Computed values

With GGA-PBEsol, we obtain for random substitution of tungsten by ruthenium in tungsten (Im-3m) (12.0 defects per 100 lattice sites) a density of states at the Fermi level of 0.72 states/(eV atom).